Simulation summary

compound; space group; system; functional; lattice constant a [Å]; lattice constant c [Å]; mean distance from the doped site to its 4 nearest neighbours [Å]; change in volume per atom [%]
Zn3SSe2; P3m1; Cl substituting for S, 1 in 4; DFT-r2SCAN; 3.987; 9.714; 2.585; 2.966